Simulation summary

Task: estimate the r2SCAN meta-GGA result for SrYCu4 (space group C2/m).
Answer: net moment 0.00 μB/atom

Task: estimate the r2SCAN meta-GGA result for TiSi (space group Cmcm).
Answer: net moment 0.00 μB/atom

Q: What does r2SCAN meta-GGA give for hexagonal Laves phase Be2Mo?
A: The net moment is 0.00 μB/atom.

Task: estimate the r2SCAN meta-GGA result for Ga36AsN35 (space group Pm).
Answer: net moment 0.00 μB/atom

Q: What does r2SCAN meta-GGA give for Zr3MgC2N2 (space group P4/mmm)?
A: The net moment is 0.00 μB/atom.

Q: What does r2SCAN+U give for VSi2O6 (space group P-1) (remark: the magnetic order is undecided)?
A: The net moment is 0.11 μB/atom.

Q: What does HSE06 hybrid DFT give for α-GaPO4?
A: The net moment is 0.00 μB/atom.

Q: What does r2SCAN meta-GGA give for In3Ni (space group Pnma)?
A: The net moment is 0.00 μB/atom.

Task: estimate the r2SCAN meta-GGA result for Y2HfTa2Ge4 (space group P21).
Answer: net moment 0.00 μB/atom

Q: What does r2SCAN meta-GGA give for Al2Si2O7 (space group P4_32_12)?
A: The net moment is 0.00 μB/atom.

Task: estimate the r2SCAN meta-GGA result for Ti9C8As2 (space group P-3m1).
Answer: net moment 0.00 μB/atom

Q: What does HSE06 hybrid DFT give for MgHo2GeO6 (space group Pca2_1) (remark: 4f moments left out)?
A: The net moment is 0.00 μB/atom.

Task: estimate the r2SCAN meta-GGA result for KAcN2H2 (space group R-3m).
Answer: net moment 0.00 μB/atom

Q: What does r2SCAN meta-GGA give for hcp Hf (space group P63/mmc)?
A: The net moment is 0.00 μB/atom.

Task: estimate the r2SCAN meta-GGA result for Ta2Sn3Zn2O13 (space group P2_1/c).
Answer: net moment 0.00 μB/atom

Task: estimate the r2SCAN meta-GGA result for La10Ru7Rh3Si10 (space group P-4m2).
Answer: net moment 0.00 μB/atom

Task: estimate the HSE06 hybrid DFT result for NaAlO2 (space group Cc).
Answer: net moment 0.00 μB/atom

Q: What does r2SCAN+U give for CaV3O4 (space group Pmma)?
A: The net moment is 0.00 μB/atom.

Q: What does r2SCAN+U give for LiCrSiO4 (space group Pnma) (remark: the magnetic order is undecided)?
A: The net moment is 0.00 μB/atom.

Task: estimate the DFT (PBEsol) result for TaNi2Te3 (space group P21/m).
Answer: net moment 0.00 μB/atom

Task: estimate the r2SCAN+rVV10 result for Ag2Sr2SeSF2 (space group P4mm).
Answer: net moment 0.00 μB/atom

Task: estimate the r2SCAN+rVV10 result for Cs2N3I (space group P4/mbm).
Answer: net moment 0.00 μB/atom

Q: What does r2SCAN meta-GGA give for Hf3ScC4 (space group Pm-3m)?
A: The net moment is 0.00 μB/atom.

Q: What does r2SCAN meta-GGA give for Sn2Ga9KO16 (space group R-3m)?
A: The net moment is 0.00 μB/atom.